Calculated properties

Ti3RuCoCu (P4mm), substitutional vanadium on the Ti site (next to 4 Co, 4 Ru and 6 Ti), 1 in 12 / DFT (PBEsol) / density of states N(E) averaged over approximately E_F ± 0.4 eV: 1.005 states/eV per atom / degree of spin polarisation around E_F: 2.94 % / net μ_spin per cell: 1.212 Bohr magnetons / max. atomic spin moment m_s: 0.303 Bohr magnetons
UIrSi3 (I4mm), neutral U vacancy, 25-atom cell, from the pure elements / hybrid DFT (HSE06) (remark: doubtful: it includes the strain energy of another functional's geometry) / E_f: 3.78 eV
ZnCN2 (I-42d), (110) surface, 12.4 Å film / HISS / electron affinity: 2.24 eV
Ir3Co (Imm2), (100)-oriented surface, 5.4 Å film / DFT (PBEsol) / work function: 4.98 eV
NaAg3ZrSe4 (P-43m) / hybrid DFT (HSE06) / volume: 28.5 Å^3/atom
Sr2NiCuP2 (P-6m2), (11-20)-oriented surface, 9.9 Å film / DFT (r2SCAN) / density of states N(E) averaged over approximately E_F ± 0.2 eV: 0.461 states/eV per atom
Ta5Co (Cmmm), (100) surface, 9.1 Å film / DFT (r2SCAN) / density of states N(E) averaged over approximately E_F ± 0.2 eV: 0.888 states/eV per atom
HfZrAuAg (P4mm), neutral Zr antisite on the Hf site, 32-atom cell, from the pure elements / SevenNet-0 (machine-learned potential) / E_f: 0.16 eV
CoSn2 (cobalt distannide) (I4/mcm), (100)-oriented surface, 12.6 Å film / GAM / computed energy gap: 0.00 eV
RuNi (P3m1), (11-20) surface, 7.9 Å film / r2SCAN+rVV10 / computed energy gap: 0.00 eV
AgCuSb (I4/mmm) / DFT (PBEsol) / formation energy per atom: 0.04 eV per atom
Ni (Fm-3m), W substituting for Ni, 6.25% W / hybrid DFT (HSE06) / density of states N(E) averaged over approximately E_F ± 0.4 eV: 0.416 states/eV per atom / degree of spin polarisation around E_F: -10.88 % / net μ_spin per cell: 10.37 Bohr magnetons / max. atomic spin moment m_s: 1.143 Bohr magnetons
YNi2SiP (I4mm), (100)-oriented surface, 7.7 Å film / DFT (r2SCAN) / surface energy per unit area: 1.84 J m⁻²
Al4CO4 (aluminum tetraoxycarbide) (Cmc21), substitutional Re on the Al site (site 3 of 3), 1 in 16 / DFT (PBEsol) / net μ_spin per cell: 2 Bohr magnetons
Y2Cu3Si (Fmmm) / DFT (r2SCAN) / unit cell dimension a: 7.292 angstrom / lattice constant b: 8.384 angstrom / c-axis length: 14.45 angstrom
In4AlAs3Sb2 (R3m), (11-20) surface, 6.5 Å film / HSE12 / computed energy gap: 1.03 eV